First-principles data

compound & symmetry & method & remark & result \\
\hline
rubidium beryllium phosphide (RbBeP) & Pnma & HSE06 hybrid DFT & - & calculated direct band gap 2.84 eV; calculated band gap including spin-orbit coupling 2.77 eV \\
MnFe2Pt9 & P4/mmm & r2SCAN meta-GGA & - & formation enthalpy -0.4 eV/atom \\
CdC$_2$O$_4$·3H$_2$O & P$\bar{1}$ & r2SCAN+rVV10 & - & Cd 4d electron count per atom (filled states) 10; centroid of the occupied Cd 4d PDOS (E$_{VBM}$ = 0) -5.69 eV; H 1s electron count per atom (filled states) 0.4; centroid of the occupied H 1s PDOS (E$_{VBM}$ = 0) -6.72 eV; C 2p electron count per atom (filled states) 1.9; centroid of the occupied C 2p PDOS (E$_{VBM}$ = 0) -6.19 eV \\
rubidium copper palladium fluoride (RbCuPdF$_5$) & Imma & r2SCAN meta-GGA & - & ΔE$_{hull}$ 16 meV/atom; cohesive energy (E$_{coh}$) 3.65 eV/atom; mass density 4.69 g/cm3 \\
manganese nickel silicide (MnNiSi) & P$\bar{6}$2m & r2SCAN meta-GGA & - & Ni quadrupolar coupling constant C$_Q$ (absolute value) 0.831 MHz; maximum nickel nuclear quadrupole resonance (NQR) frequency 0.468 MHz \\
barium indium aluminum oxide (Ba$_2$InAlO$_5$) & P6$_3$/mmc & r2SCAN shifted to the HSE06 gap & - & refractive index in the long-wavelength limit 1.84; high-frequency relative permittivity 3.40; index of refraction at 589 nm 1.88; long-wavelength birefringence 0.046; birefringence at 589 nm 0.050; Abbe number 35 \\
magnesium zinc sulfide (Mg$_3$ZnS$_4$) & P$\bar{4}$3m & HSE06 hybrid DFT & - & calculated direct band gap 4.10 eV; calculated band gap including spin-orbit coupling 4.07 eV \\
intermetallic V$_2$MoRu$_3$ & P4/mmm & r2SCAN meta-GGA & - & ε$_2$^inter(0.5 eV) 83; ε$_2$^inter(0.75 eV) 67; ε$_2$^inter(1 eV) 62; ε$_2$^inter(1.25 eV) 55; ε$_2$^inter(1.5 eV) 46; ε$_2$^inter(2 eV) 41 \\
strontium titanium iridium oxide (Sr$_3$TiIrO$_7$) & I4mm & HSE06 hybrid DFT & - & magnitude of the largest Ir magnetic moment within atomic spheres 0.48 Bohr magnetons; magnitude of the largest O magnetic moment within atomic spheres 0.16 Bohr magnetons \\
chromium carbide (Cr$_3$C$_2$) & R$\bar{3}$c & r2SCAN meta-GGA & metallic, and in good metals electrons carry most of the heat & B/G 1.65; P-wave velocity V$_P$ 7.60 km s⁻¹; speed of sound (transverse waves) 4.40 km s⁻¹; mean sound speed 4.89 km s⁻¹; characteristic Debye temperature Θ 680 K; minimum lattice thermal conductivity 2.0 W m⁻¹ K⁻¹ \\
intermetallic Y$_3$IrIn$_5$ & P$\bar{6}$2m & r2SCAN meta-GGA & - & mean Bader atomic volume of yttrium 17.4 Å³; mean Bader atomic volume of iridium 27.5 Å³; mean Bader atomic volume of indium 27.3 Å³ \\
NiBO3 & R-3c & r2SCAN+U & - & ε$_1$ at 633 nm 0.50; imaginary part of the dielectric function at 633 nm 4.1 \\
magnesium aluminum boride (Mg$_2$AlB$_6$) & Pbam & r2SCAN meta-GGA & - & fraction of incident sunlight absorbed by an opaque specimen 40 %; fraction of daylight transmitted by a 10-nm-thick film 45 %; spectral width of the hyperbolic regime 0.00 eV; interband ε$_2$ averaged over 800–2500 nm 20 \\
Ga$_2$Ba$_4$NaB$_8$O$_{18}$Br$_3$ & P4$_2$nm & r2SCAN meta-GGA & - & B 2p electron count per atom (filled states) 1.1; centroid of the occupied B 2p PDOS (E$_{VBM}$ = 0) -6.10 eV; O 2p electron count per atom (filled states) 5.0; centroid of the occupied O 2p PDOS (E$_{VBM}$ = 0) -3.99 eV; Br 4p electron count per atom (filled states) 5.7; centroid of the occupied Br 4p PDOS (E$_{VBM}$ = 0) -1.87 eV \\
lanthanum indium telluride (LaInTe$_2$) & Amm2 & r2SCAN+rVV10 & - & compression modulus 52 GPa \\
intermetallic LaPtZn & Pnma & r2SCAN meta-GGA & - & Fermi-level DOS including spin-orbit effects 0.68 per eV per atom; cohesive energy per atom with spin-orbit coupling (SOC) 4.45 eV/atom \\
barium tin vanadium chloride (BaSn$_2$VCl$_8$) & P$\bar{1}$ & HSE06 hybrid DFT & - & magnitude of the largest V magnetic moment within atomic spheres 2.48 Bohr magnetons \\
CsHg2VCl8 & P-1 & r2SCAN+rVV10 & - & m$_e$* (DOS) 19 m_0; N$_c$ at 300 K 2e+21 per cm³; energy separation to the next conduction band of the same spin 0.81 eV; valence-band hole effective mass 24 m_0; m$_h$* (DOS) 8.9 m_0; effective density of states in the valence band at 300 K 6.6e+20 per cm³ \\
C$_{12}$H$_{26}$Cl$_4$N$_2$O$_2$Pt & P$\bar{1}$ & r2SCAN+SOC & - & spin splitting of the valence band 0.00 meV; spin-splitting coefficient α$_{VB}$ 0.00 eV Å; spin-orbit-induced spin splitting in the conduction band 0.00 meV; spin-splitting parameter α of the conduction band 0.00 eV Å \\
AgCuGa$_{2}$Te$_{2}$Se$_{2}$ & C2, No. 5 & GW (G₀W₀@r2SCAN) & - & Z$_{VBM}$ 0.72; QP weight at the CBM 0.77 \\
intermetallic ScMn$_4$Ga$_8$ & I4/mmm & r2SCAN meta-GGA & - & Sc 3d electron count per atom (filled states) 1.9; mean energy of the filled scandium 3d states measured from the Fermi level -1.94 eV; Mn 3d electron count per atom (filled states) 5.8; mean energy of the filled manganese 3d states measured from the Fermi level -2.22 eV; Ga 4s electron count per atom (filled states) 1.1; mean energy of the filled gallium 4s states measured from the Fermi level -6.89 eV \\
CaLa3Sn12 & P4/mmm & r2SCAN meta-GGA & - & Sn 5p electron count per atom (filled states) 2.5; mean energy of the filled tin 5p states measured from the Fermi level -2.83 eV \\
La$_3$Sb$_2$Se & Immm & r2SCAN+rVV10 & - & electric field gradient V$_{zz}$ at Sb -0.62 ×10²¹ V/m²; asymmetry parameter η of the Sb EFG tensor 0.31; Sb quadrupolar coupling constant C$_Q$ (absolute value) 8.14 MHz; maximum antimony nuclear quadrupole resonance (NQR) frequency 2.40 MHz; electric field gradient V$_{zz}$ at Se -1.49 ×10²¹ V/m²; asymmetry parameter η of the Se EFG tensor 0.17 \\
sodium lithium vanadium sulfide (Na$_2$LiVS$_4$) & Pmn2$_1$ & r2SCAN meta-GGA & - & energy separation ΔE to the next valence band 0.15 eV \\